DFT results

cubic intermetallic MgHfIr₂ (Fm3̄m), Va_Mg× center, Mg-rich
functional: DFT (r2SCAN)
formation energy: 2.94 eV

BaIrZn2 (Cmcm), neutral Ba vacancy, Ba-rich
functional: DFT (r2SCAN)
formation energy: 2.11 eV

trigonal LaCdAsSe (P3m1), Va_Se× center, Se-rich
functional: r²SCAN+rVV10
formation energy: 3.79 eV

tetragonal Mn₁₀AlSi₉N₂₀ (I4̄), Va_N× center, N-rich
functional: DFT (r2SCAN)
formation energy: 2.86 eV

ZrTaC (F-43m), neutral C vacancy, C-rich
functional: DFT (r2SCAN)
formation energy: 2.38 eV

monoclinic NiPd₃Si₄ (nickel palladium silicide) (Pm), Va_Ni× center, Ni-rich
functional: DFT (r2SCAN)
formation energy: 1.88 eV

monoclinic NaCa₃Mn₆O₁₆ (sodium calcium manganese oxide) (Cm), Va_O× center, O-rich
functional: DFT (r2SCAN)
formation energy: 1.22 eV

monoclinic AgCu₃Mo₂Te₈ (silver copper molybdenum telluride) (C2), Va_Cu× center, Cu-rich
functional: DFT (r2SCAN)
formation energy: 1.10 eV

trigonal AlSiC₂ (P3̄m1), Va_Si× center, Si-rich
functional: DFT (r2SCAN)
formation energy: 3.87 eV

Hf3Au4Sn4 (Cm), neutral Sn vacancy, Sn-rich
functional: DFT (r2SCAN)
formation energy: 2.67 eV

CaV2O4 (Fddd), neutral V vacancy, V-rich
functional: r²SCAN+U
formation energy: 3.13 eV

orthorhombic LiBa₄BiTe₃ (lithium barium bismuth telluride) (Pmmn), Va_Te× center, Te-rich
functional: r²SCAN+rVV10
formation energy: 4.65 eV

tetragonal ordered ZnSn₀.₅Si₀.₅P₂ (I4̄), Va_Zn× center, Zn-rich
functional: DFT (r2SCAN)
formation energy: 3.45 eV

tetragonal CuScTiSe₂S₂ (P4₁22), Va_Cu× center, Cu-rich
functional: DFT (r2SCAN)
formation energy: 0.79 eV

KNbTeO6 (Ima2), neutral O vacancy, O-rich
functional: DFT (r2SCAN)
formation energy: 2.24 eV

tetragonal intermetallic TaPd₂ (I4/mmm), Va_Pd× center, Pd-rich
functional: DFT-LDA
formation energy: 2.49 eV